DFT results

DD-r2SCAN gives a K substitutional on Ga in monoclinic Ga2O3 (Ga site, CN = 4 (O), d_avg = 1.84 Å, M = 4 μB (q = +2), 3 μB (q = +1), metastable at q = +1) (remark: the same atoms are lower as another defect; the spin is unsure; such barriers missed their lab check, and real ones can be far lower) a Marcus electron-capture barrier, q = +2 of 1.92 eV.
LAK ΔSCF on r2SCAN geometries gives a Ga atom (neighbours O at 1.78, 1.83, 1.85 and 1.95 Å; nearest metal Ga at 3.00 Å; 3.45 Å from the defect) at interstitial H (charge +1; as a hydroxyl; nearest metals In at 2.6 Å, In at 2.6 Å, In at 2.6 Å, Zn at 2.7 Å and Zn at 3.0 Å) in a-InGaZnO4 (cooling rate 3 K/ps) (remark: not checked against measurements; a learned potential made the glass; without the cell's charged background, about 0.2 eV higher per unit of positive charge) a core-electron binding energy shift ΔCEBE of Ga 2p from the Ga mean in the defect-free film of 0.16 eV.
rev-vdW-DF2 predicts that Si2H6* on Si-terminated NbSi2(10-12) precovered by CH3* at 7.8 nm⁻² (slab area 1.53 × 10⁻¹⁴ cm² per cell) (remark: the surface itself rearranges; an adsorbed state may be short-lived; it may split as it lands; may include a further rebuilding of the surface) has a net charge of the adsorbed species by Bader analysis of 0.00 e, an adsorbate-induced work function change of 0.10 eV and an upper end of the adsorbate's harmonic vibrational spectrum of 2176 1/cm.
LC-ωPBE-D3(BJ)/SMD//B3LYP-D4 gives aqueous Ge–Ge hydrolysis of the germanium model cluster Ge(GeH3)(OH)F–GeH3 (3 additional explicit water molecules, pure water, associative mechanism) (remark: this method missed its lab check; in ωB97M-V/SMD it lies below a neighboring minimum, so is no barrier from that side) a first transition-state Gibbs energy referenced to infinitely separated reactants (germanium–oxygen bond formation and 2 hydrogen transfers, 25 °C) of 64.1 kJ mol⁻¹ and a ΔG‡ for H transfer via TS3 measured from the separated reactants at 25 °C of 136.5 kJ mol⁻¹.
DD-PBE0 on HSE06 geometries gives Au at a substitutional site neighboring a vanadium interstitial defect in diamond cubic Si (charge +1, spin 1/2, about C2v symmetry, nucleus: Si with 3 Si at 2.33 to 2.36 Å and 1 Au at 2.40 Å, 4.65 Å from the atom with the most spin, mean of 2 alike) (remark: the ground state is unsure; may be spin-contaminated) a N↑ − N↓ in the atom's Voronoi cell of -0.161 electrons.
rev-vdW-DF2 gives the Si-terminated HfSi(210) slab with HCO adsorbed (bulk axes b < c < a) a nearest-neighbour C_ads–Si_surf distance of 1.91 angstrom, a nearest-neighbour C_ads–Hf_surf distance of 2.32 angstrom, a nearest-neighbour O_ads–Hf_surf distance of 2.03 angstrom, an internal C-H bond length of the adsorbate of 1.12 angstrom and an internal C-O bond length of the adsorbate of 1.38 angstrom.
harmonic transition-state theory on optB88-vdW//rev-vdW-DF2 predicts that the reaction Co(iPr-dad)2* → Co(CH3CH(CH3)NCHCNCH(CH3)CH3)(iPr-dad)* + H* on Si-terminated CoSi2(111) precovered with 6.1 H per nm² (1.49 nm² cell, iPr-dad: 1,4-diisopropyl-1,4-diazabutadiene) (remark: the same calculation in rev-vdW-DF2 missed its lab check on clean surfaces' barriers; any barrier to entering the layer is left out; may be too fast, as any rise to the separated fragments isn't counted) has a base-10 logarithm of the reaction probability per incident gas molecule at 300 °C, if not blocked by the layer of -3.6.
r²SCAN gives an As substitutional on Si neighboring a N interstitial defect in 4H-SiC (4H polytype, charge 0, C1 symmetry, local vibrational mode: the highest of 2, an asymmetric C-N-Si stretch) a harmonic vibrational frequency of 1310 1/cm, a harmonic LVM frequency (defect nitrogen as ¹⁵N instead of ¹⁴N) of 1282 1/cm and a harmonic frequency with ¹³C replacing one ¹²C atom 1.42 Å from the defect's N of 1295 1/cm.
PBEsol gives S migration by the interstitial mechanism in wurtzite ZnO [P63mc] (path: the lowest for long-range travel, charge 0) (remark: a rival form or path lies close; not checked against measurements) a lowest principal component of the activation elastic dipole tensor, transition state minus the orientation average of the ground state (positive if the crystal expands) of -1.9 eV, a middle eigenvalue of ΔP = P_saddle − ⟨P_ground state⟩, with ⟨ ⟩ the average over orientations (positive for lattice expansion) of -1.6 eV and a largest principal value of the saddle-point elastic dipole tensor relative to the orientationally averaged ground-state dipole tensor (positive for lattice expansion) of 5.1 eV.
r²SCAN predicts that an H atom (of a hydroxyl; nearest O at 0.970 and 2.03 Å; its O has In at 2.26 Å (which has 6 O), In at 2.38 Å (6 O), In at 2.46 Å (6 O)) at interstitial H (charge -1; as a hydroxyl; nearest metals In at 2.5 Å, In at 2.5 Å, In at 2.6 Å, In at 2.9 Å and In at 2.9 Å) in amorphous indium-zinc oxide (5:1 In:Zn) (remark: such values missed their lab check, which had only other elements; a learned potential made the glass; the structure isn't a minimum in HSE06; it may ionize in a larger cell; metals trap two of the electrons, and in HSE06 such forms are almost never as stable as charge +1; includes a lasting rearrangement of the glass) has a C_Q (e²qQ/h) of ²H of 0.277 MHz and an EFG tensor asymmetry of 0.03.
r²SCAN gives Mg-doped InAlP2 (P-4m2, 1.4×10²¹ cm⁻³, 12.5% of In sites substituted) (ordered alloy phase, periodic dopants in the neutral charge state, undoped r2SCAN lattice vectors, spin-orbit effects omitted) (remark: not checked against measurements) a rigid-band EV − EF of the undoped host at the same hole density of 0.297 eV and an electronic density of states at EF from the undoped band structure, held rigid with the same number of valence band holes of 9.4e+21 per eV per cm³.
r2SCAN+rVV10 predicts that the reaction Sn (second layer) + Ge (top layer) → Sn (top layer) + Ge (second layer) (direct exchange between the top two layers; the two bonded atoms swap places directly, with no adatom or vacancy to help) on Ge(001) surface with a 2×1 surface unit cell and Cl termination (slab model with a 2.56 nm² lateral cell) has a ZPE(final state) − ZPE(initial state) of 0.00 eV.
r2SCAN on HSE06 geometries predicts that a N substitutional on O neighboring a Sc substitutional on Hf in Hf1 O4 Zr1 [Pc, #7] (polar orthorhombic phase, Hf and Zr in alternate (001) planes, charge +3, spin 1/2, on the O site with 2 Hf and 1 Zr at a mean 2.11 Å, about C1 symmetry, nucleus: O with 1 N at 1.35 Å, 1 Sc at 2.25 Å and 2 Zr at 2.31 to 2.45 Å, 1.35 Å from the atom with the most spin) has a ¹⁷O nuclear quadrupole coupling e²Qq/h of -12.4 MHz and a N↑ − N↓ in the atom's Voronoi cell of 0.146 electrons.
r²SCAN predicts that an O atom (bonded to 2 In and 1 Ga; 2.97 Å from the defect) at interstitial H (charge +1; as a hydroxyl; nearest metals Ga at 2.5 Å, In at 2.7 Å, In at 2.7 Å, Ga at 2.8 Å and In at 3.1 Å) in amorphous indium-gallium oxide (1:1 In:Ga) (remark: such values missed their lab check; a learned potential made the glass) has a nuclear quadrupole coupling constant C_Q of ¹⁷O of 4.52 MHz and an EFG tensor asymmetry of 0.19.
DD-r2SCAN predicts that an Al substitutional on Hf neighboring a Cu interstitial defect in monoclinic HfO2 [P2_1/c, #14] (lowest-energy structure taken separately for each charge) (remark: not checked against measurements) has a (+/2+) double donor level above the valence band of 1.21 eV, a dε(+2/+1)/dP, referenced to the VBM of -1 meV/GPa and a pressure coefficient of EC − ε(+2/+1) of 8 meV/GPa.
BEEF-vdW + harmonic transition-state theory on rescaled rev-vdW-DF2 geometries and vibrations gives N in-diffusion at Al/Rh-terminated RhAl(110) (N coverage 1.3 × 10¹⁴ cm⁻², on-surface → subsurface (to 2.15 Å depth), lowest-energy site for each) (remark: not checked against measurements) a log10 of the rate coefficient in 1/s at 200 °C of -7.6, a log10 of the rate coefficient in 1/s at 300 °C of -4.1 and a log10 of the rate coefficient in 1/s at 400 °C of -1.6.